Calculated properties

When the band of the antisymmetric Si-Cl stretch of Cl bonded to Si (2 modes per cell) at the reacting site after the step SiCl2(g) + Cl* → SiCl3* (at a surface Si atom) on Cl-terminated Si(001)-(2×1) (2.4 nm² cell) is calculated with PBEsol (remark: the product may have lower forms), the harmonic wavenumber (intensity-weighted mean) is 579 cm-1. We ran r2SCAN+rVV10 on the band of the antisymmetric deformation of CH3 bonded to N (mixed with the antisymmetric deformation of CH3 bonded to C; 5 modes per cell) at the reacting site before the step O-H* + O-Hf(NEtMe)3* → (O)2Hf(NEtMe)2* + HNEtMe (earlier: Hf(NEtMe)4 binds at O-H and loses NEtMe as HNEtMe) on amorphous SiO2 with 4.1 OH per nm² (1.5 nm² cell) (remark: such values missed their lab check in r2SCAN+rVV10; one small patch, and a learned potential made the glass) and found that its harmonic wavenumber (intensity-weighted mean) is 1495 cm-1 and its harmonic wavenumber with D in place of H is 1069 cm-1. We ran rev-vdW-DF2 on the band of the O-H stretch of OH bonded to three Mg (4 modes per cell) at the reacting site before the step O-H* + SiMe3(NMe2) → O-SiMe3* + HNMe2 on hydroxylated MgO(111), with 13.1 bridging OH per nm² (0.9 nm² cell) (remark: such values missed their lab check in r2SCAN+rVV10) and found that its harmonic wavenumber (intensity-weighted mean) is 3777 cm-1. We ran rev-vdW-DF2 on the band of the N-H stretch of weakly hydrogen-bonded NH bonded to two Si (one mode per cell) at the reacting site before the step N-H* + Hf(NEtMe)4 → N-Hf(NEtMe)3* + HNEtMe on β-phase Si3N4 (0001) surface with areal densities of 6.0 NH2/nm² and 6.0 NH/nm² (1.5 nm² cell) (remark: such values missed their lab check in r2SCAN+rVV10) and found that its harmonic wavenumber is 3261 cm-1. When the band of the rock of CH3 bonded to Ru and Si (mixed with the rock of CH3 bonded to Si; the 3rd highest in wavenumber of 3 such; 3 modes per cell) at the reacting site before the step Cl* + SiMe3* → SiMe3Cl (earlier: SiMe3Cl dissociates at its bond to Cl) on bare ruthenium (0001) substrate (1.0 nm² cell) is calculated with rev-vdW-DF2 (remark: such values missed their lab check in r2SCAN+rVV10), the harmonic wavenumber (intensity-weighted mean) is 693 cm-1. When the band of the scissor of NH2 bonded to Al (the lower in wavenumber of 2 such; 6 modes per cell) on AlN(0001), with NH2 on three in four of the top Al atoms and NH3 on the rest (1.0 nm² cell) is calculated with rev-vdW-DF2 (remark: the slab has an unscreened polarization field), the harmonic wavenumber (intensity-weighted mean) is 1461 cm-1. When gaseous NbBr2⁺ (triplet, cation of: niobium dibromide) is calculated with ωB97X-D3(BJ), the harmonic wavenumber (mode 1 of 3 in ascending order) is 66 cm-1, the harmonic wavenumber (mode 2 of 3 in ascending order) is 334 cm-1 and the harmonic wavenumber (mode 3 of 3 in ascending order) is 378 cm-1. When a Mg–H defect pair (Mg_Zn–H_i) in wurtzite ZnO (charge +1, Cs symmetry, local vibrational mode: the highest of 7 found about its light atoms, mainly a stretch of O-H) is calculated with RPBE at r2SCAN's lattice, the harmonic wavenumber is 3616 cm-1. We ran rev-vdW-DF2 on the band of the symmetric Si-H stretch of SiH3 bonded to Si (one mode per cell) at the reacting site after the step SiH4(g) → SiH3* + H* (at the two atoms of one dimer (bare Si and bare Si)) on clean Si0.25Ge0.75(001)-2×1 (2.5 nm² cell) (remark: the product may have lower forms) and found that its harmonic wavenumber is 2112 cm-1. We ran HSE06 at r2SCAN's lattice on a H–O defect pair (H_i–O_i) in hafnium zirconium oxide (HfZrO4) [Pc, No. 7] (polar orthorhombic phase, Hf and Zr in alternate (001) planes, charge +1, at a 3-fold site of O, C1 symmetry, local vibrational mode: the highest of 4, mainly a stretch of O-H) and found that its harmonic wavenumber is 3704 cm-1. We ran PBEsol at r2SCAN's lattice on a B–C defect pair (B_Si–C_i) in 4H-SiC (4H polytype, charge -1, Cs symmetry, local vibrational mode: the highest of 3, shared by the defect's B and C) and found that its harmonic wavenumber is 1277 cm-1. When gaseous Ta(SH)⁺ (quartet, cation of: (sulfanyl)tantalum) is calculated with ωB97X-D3(BJ), the harmonic wavenumber (mode 1 of 3 in ascending order) is 440 cm-1, the harmonic wavenumber (mode 2 of 3 in ascending order) is 507 cm-1 and the harmonic wavenumber (mode 3 of 3 in ascending order) is 2641 cm-1. We ran RPBE at r2SCAN's lattice on Al on Hf's site next to interstitial H in monoclinic HfO2 [P21/c] (charge -2, C1 symmetry, local vibrational mode: the highest of 3) and found that its harmonic wavenumber is 1389 cm-1. When a N–vacancy defect pair (NO–VIn) in bixbyite In2O3 [Ia-3, No. 206] (charge +4, C1 symmetry, local vibrational mode: the 3rd highest of 6 found about its light atoms, mainly a stretch of O-N) is calculated with RPBE at r2SCAN's lattice (remark: its lab check passed, but had no case like this; further local modes may be missing), the harmonic wavenumber is 1001 cm-1. We ran ωB97X-D3(BJ) on gaseous BI2 (name: boron diiodide) and found that its harmonic wavenumber (mode 1 of 3 in ascending order) is 119 cm-1, its harmonic wavenumber (mode 2 of 3 in ascending order) is 468 cm-1 and its harmonic wavenumber (mode 3 of 3 in ascending order) is 793 cm-1. We ran HSE06 at r2SCAN's lattice on interstitial O in α-Al2O3 [R-3c] (charge -2, C2 symmetry, local vibrational mode: the 2nd highest of 2, mostly of atoms other than the defect's O) (remark: its lab check passed, but had no case like this) and found that its harmonic wavenumber (80-site cell, one k-point) is 946 cm-1. We ran PBEsol at r2SCAN's lattice on B on Ga's site next to Zn on Ga's site in wurtzite GaN [P63mc] (charge -1, C1 symmetry, local vibrational mode: the 2nd highest of 8) (remark: may lie within the host's longitudinal optical band) and found that its harmonic wavenumber is 744 cm-1. When gaseous NbO2Cl⁻ (doublet, anion of: chlorodioxoniobium) is calculated with ωB97X-D3(BJ), the harmonic wavenumber (mode 1 of 6 in ascending order) is 94 cm-1, the harmonic wavenumber (mode 2 of 6 in ascending order) is 150 cm-1, the harmonic wavenumber (mode 3 of 6 in ascending order) is 273 cm-1, the harmonic wavenumber (mode 4 of 6 in ascending order) is 376 cm-1, the harmonic wavenumber (mode 5 of 6 in ascending order) is 913 cm-1 and the harmonic wavenumber (mode 6 of 6 in ascending order) is 968 cm-1. We ran ωB97X-D3(BJ) on gaseous POBr2 (name: dibromooxophosphorus) and found that its harmonic wavenumber (mode 1 of 6 in ascending order) is 122 cm-1, its harmonic wavenumber (mode 2 of 6 in ascending order) is 235 cm-1, its harmonic wavenumber (mode 3 of 6 in ascending order) is 277 cm-1, its harmonic wavenumber (mode 4 of 6 in ascending order) is 394 cm-1, its harmonic wavenumber (mode 5 of 6 in ascending order) is 471 cm-1 and its harmonic wavenumber (mode 6 of 6 in ascending order) is 1271 cm-1. When a N–Nb defect pair (NSe–NbW) in 2H-WSe2 (2H polytype, at the measured lattice, charge 0, Cs symmetry, local vibrational mode: the highest of 3) is calculated with HSE06, the harmonic wavenumber is 620 cm-1. We ran ωB97X-D3(BJ) on gaseous HfHF2 (name: difluorohydridohafnium) and found that its harmonic wavenumber (mode 1 of 6 in ascending order) is 27 cm-1, its harmonic wavenumber (mode 2 of 6 in ascending order) is 143 cm-1, its harmonic wavenumber (mode 3 of 6 in ascending order) is 501 cm-1, its harmonic wavenumber (mode 4 of 6 in ascending order) is 644 cm-1, its harmonic wavenumber (mode 5 of 6 in ascending order) is 661 cm-1 and its harmonic wavenumber (mode 6 of 6 in ascending order) is 1655 cm-1. We ran ωB97X-D3(BJ) on gaseous ZnClBr⁻ (doublet, anion of: bromochlorozinc) and found that its harmonic wavenumber (mode 1 of 3 in ascending order) is 82 cm-1, its harmonic wavenumber (mode 2 of 3 in ascending order) is 213 cm-1 and its harmonic wavenumber (mode 3 of 3 in ascending order) is 296 cm-1. We ran PBEsol on the band of the in-plane vibration of H bonded to three Co (the 3rd highest in wavenumber of 4 such; one mode per cell) on Co(0001), with a full layer of H in fcc hollows (0.8 nm² cell) (remark: such values missed their lab check in r2SCAN+rVV10) and found that its harmonic wavenumber is 1020 cm-1.